[rev-vdW-DF2] IrCp(CO)2 adsorbed on Al/Ir-terminated IrAl(110) (remark: this method missed its lab check): adsorption energy, with more negative values meaning stronger binding = -2.86 eV, ΔEf [Ir(s), CH₄(g), H₂O(g), H₂(g) reference] = 7.47 eV
[PBE0-D3(BJ)] gas-phase reaction Zr(NMe2)4(SMe2) → Zr(NMe2)4 + Me2S: Zr-S bond distance to the departing ligand in the reactant complex = 2.950 Å, total bond order to the leaving ligand (Wiberg-Mayer analysis) = 0.22, relaxed bond force constant k_relaxed for the bond that dissociates = 29 N/m, net Bader charge on the leaving group in the reactant = 0.04 e, De (frozen fragment geometries) = 71 kJ mol⁻¹